{"formula": "Si", "case": "substitutional As paired with substitutional Pt, charge 0, spin 1/2, about Cs symmetry, nucleus: Si with 4 Si at 2.35 to 2.36 Å, 3.85 Å from the atom with the most spin, mean of 2 alike", "xc": "r²SCAN on HSE06 geometries", "spin density integrated over the atom's Voronoi cell [electrons]": 0.040}
{"formula": "monoclinic HfO2", "sg": "P21/c", "case": "Al on Hf's site next to interstitial F, charge -1, spin 1/2, about C1 symmetry, nucleus: Hf with 7 O at 2.06 to 2.36 Å and 1 F at 2.20 Å, 2.24 Å from the atom with the most spin", "xc": "DD-PBE0 on HSE06 geometries", "remark": "this charge is never the stable one", "spin density integrated over the atom's Voronoi cell [electrons]": -0.002}
{"formula": "4H-CSi", "case": "substitutional P impurity at the Si site paired with interstitial C, 4H polytype, charge +1, spin 1, on the hexagonal site of Si, about Cs symmetry, nucleus: C with 4 Si at 1.84 to 1.90 Å, 3.67 Å from the atom with the most spin, mean of 2 alike", "xc": "r²SCAN on HSE06 geometries", "spin density integrated over the atom's Voronoi cell [electrons]": 0.033}